DFT results

Formula  Case  Method  Remark  ⁶⁷Zn quadrupole coupling C_Q (eQV_zz/h) [MHz]
amorphous In-Ga-Zn-O (In:Ga:Zn = 1:1:4)  Zn atom (bonded to 4 O at 1.86 to 2.10 Å), defect-free quenched configuration #1  LAK on r2SCAN geometries  such values missed their lab check; a learned potential made the glass; the sign means little, as η is near 1  21.2